First-principles data

Task: estimate the r2SCAN0 result for trigonal GaIn5As6 (P3m1, #156).
Answer: calculated largest energy gap near the Fermi level 1.211 eV and calculated HOMO-LUMO gap 1.211 eV

Task: estimate the B3PW91 result for a neutral Vac_S center (site 1 of 5) in monoclinic ordered PbS0.9Se0.1 (C2/m, #12) (supercell of 40 atoms).
Answer: calculated largest energy gap near the Fermi level 0.838 eV and calculated HOMO-LUMO gap 0.838 eV

Q: What does DD-r2SCANH give for a neutral In_Se center (3-fold site) in rhombohedral InYSe2 (R3m, #160) (supercell of 28 atoms) (remark: doubtful: a label or description may not fit the structure that was computed)?
A: The calculated largest energy gap near the Fermi level is 0.644 eV.

Q: What does vdW-DF2 give for Cd4SSeTe2 (Amm2)?
A: The calculated largest energy gap near the Fermi level is 0.224 eV and the calculated HOMO-LUMO gap is 0.224 eV.

Q: What does DD-r2SCANH give for a Cd_In center in orthorhombic ordered In0.5Ga0.5Se (Pmma, #51) (sublattice concentration 1/8)?
A: The calculated largest energy gap near the Fermi level is 1.025 eV and the calculated HOMO-LUMO gap is 0.000 eV.

Q: What does DFT-HSE06 give for Hf substituting for V in VNbO4 (Pmma) (1 in 4)?
A: The calculated largest energy gap near the Fermi level is 1.219 eV, the calculated HOMO-LUMO gap is 0.092 eV, the total magnetic moment per cell is 7 μ_B and the maximum local spin moment is 1.815 μ_B.

When undoped HfSrO3 (cubic perovskite, Pm-3m) is measured, the band gap is 6.1 eV.
Task: estimate the DFT-HSE06 result for a Re_Hf center in tetragonal HfSrO3 (sublattice concentration 1/8).
Answer: calculated largest energy gap near the Fermi level 2.875 eV, calculated HOMO-LUMO gap 2.875 eV and total magnetic moment per cell 3 μ_B

As measured, CuYO2 (phase not stated) has an optical gap of 3.5 eV.
Q: What does r2SCAN+D3(BJ) give for hexagonal delafossite CuYO2?
A: The calculated largest energy gap near the Fermi level is 2.960 eV and the calculated HOMO-LUMO gap is 2.960 eV.